DFT results

With vdW-DF3-opt2, we obtain for 2H-molybdenum disulfide [P63/mmc, hexagonal] a theoretical widest band gap in the vicinity of the Fermi level of 0.850 eV and a theoretical HOMO-LUMO gap of 0.850 eV.
Calculations on a neutral missing Al atom in Ta2AlLaO8 [Cm, monoclinic] (48-atom host supercell, chemical potentials taken from the elemental phases) with SCAN+rVV10 (remark: doubtful: it includes the strain energy of another functional's geometry) yield a defect formation energy of 10.02 eV.
With PET-OMat-S (machine-learned potential), we obtain for Cu2MgSiS2Se2 [Fmm2, orthorhombic] a lowest optical phonon frequency at Γ (imaginary shown as negative) of 59.09 cm⁻¹.
Calculations on the (010) surface plane of Pd5Fe [Cmmm, orthorhombic] (22.9 Å slab) with hybrid DFT (HSE06) yield a theoretical band-gap energy of 0.00 eV.